First-principles data

When a single aluminum atom adsorbed on the Lu-terminated (100) facet of Al2Lu in the C15 phase (ideal surface with the energetically preferred termination) is calculated with RPBE (remark: not checked against measurements; this ideal face wouldn't be stable in equilibrium), the ΔEf^eff vs. stoichiometric bulk at 300 °C is 0.14 eV.
When the Si vacancy in the terminating Si layer of B20 RhSi(111) (ideal surface with the energetically preferred termination) is calculated with r2SCAN (remark: not checked against measurements; this ideal face wouldn't be stable in equilibrium), the ΔEf^eff vs. stoichiometric bulk at 300 °C is 0.42 eV.
We ran RPBE on the Ni vacancy on Al-terminated D513 Ni2Al3(10-10) (ideal surface with the energetically preferred termination) (remark: not checked against measurements; its lowest form is Al vacancy plus Al on Ni's site) and found that its ΔEf^eff vs. stoichiometric bulk at 300 °C is 0.14 eV.
We ran r2SCAN on interstitial Zr in ZrAl (Cmcm) (remark: not checked against measurements; its lowest form is Zr on Al's site plus Al interstitial) and found that its defect formation energy (effective), E_f^eff, for the on-stoichiometry crystal at 300 °C is 3.60 eV and its Eb for Zr on Al's site and Al interstitial (isolated defects minus complex) is 0.45 eV.
When the Sc vacancy on Al-terminated C15 Al2Sc(111) (ideal cut, lowest-energy termination) is calculated with RPBE (remark: not checked against measurements), the ΔEf^eff vs. stoichiometric bulk at 300 °C is 2.30 eV.
When the Nb adatom on Al-terminated D022 Al3Nb(110) (ideal cut, lowest-energy termination) is calculated with PBEsol (remark: not checked against measurements; its lowest form is Nb on Al's site plus Al adatom), the ΔEf^eff vs. stoichiometric bulk at 300 °C is 2.09 eV.
When Cu-Al divacancy in CuAl2 (I4/mcm) is calculated with PBEsol (remark: the same calculation in r2SCAN missed its lab check on diffusion in compounds), the defect formation energy (effective), E_f^eff, for the on-stoichiometry crystal at 300 °C is 2.13 eV.
We ran RPBE on the Al vacancy on Al/Rh-terminated CsCl-type RhAl(110) (ideal cut) (remark: not checked against measurements) and found that its ΔEf^eff vs. stoichiometric bulk at 300 °C is 1.59 eV.
When Ni-Si divacancy in Ni2Si (Pnma) is calculated with PBEsol (remark: the same calculation in r2SCAN missed its lab check on diffusion in compounds), the defect formation energy (effective), E_f^eff, for the on-stoichiometry crystal at 300 °C is 1.97 eV.
When the Al adatom on Al-terminated D023 Al3Zr(103) (ideal cut, lowest-energy termination) is calculated with PBEsol (remark: not checked against measurements; this ideal face wouldn't be stable in equilibrium), the ΔEf^eff vs. stoichiometric bulk at 300 °C is 0.08 eV.
We ran RPBE on a ruthenium interstitial in Ru2Si (Pnma) (remark: not checked against measurements; its lowest form is Ru on Si's site plus Si interstitial) and found that its defect formation energy (effective), E_f^eff, for the on-stoichiometry crystal at 300 °C is 3.30 eV and its Eb for Ru on Si's site and Si interstitial (isolated defects minus complex) is 0.51 eV.
When Al_ads on the Al/Au-terminated (10-1) surface of AuAl (P21/m) (ideal truncation of the bulk, most favorable termination, lattice angle β = 92°) is calculated with PBEsol (remark: not checked against measurements; may depend on the cell's size; this ideal face wouldn't be stable in equilibrium), the ΔEf^eff vs. stoichiometric bulk at 300 °C is -0.20 eV.
When interstitial Al in Al6Re (Cmcm) is calculated with r2SCAN (remark: not checked against measurements), the defect formation energy (effective), E_f^eff, for the on-stoichiometry crystal at 300 °C is 1.29 eV.
We ran PBEsol on a platinum interstitial in AlPt (P2_13) (remark: not checked against measurements) and found that its defect formation energy (effective), E_f^eff, for the on-stoichiometry crystal at 300 °C is 4.14 eV.
We ran RPBE on the Al vacancy on Al-terminated L10 TiAl(111) (ideal cut, lowest-energy termination) (remark: not checked against measurements; a lower form of the defect may exist; may include the magnetism of the slab's underside; uses lower magnetic states in which it wasn't relaxed; this ideal face wouldn't be stable in equilibrium) and found that its ΔEf^eff vs. stoichiometric bulk at 300 °C is -0.17 eV.
When the Mo vacancy on Si-terminated A15 Mo3Si(111) (ideal surface with the energetically preferred termination) is calculated with PBEsol (remark: not checked against measurements; this ideal face wouldn't be stable in equilibrium), the ΔEf^eff vs. stoichiometric bulk at 300 °C is 0.31 eV.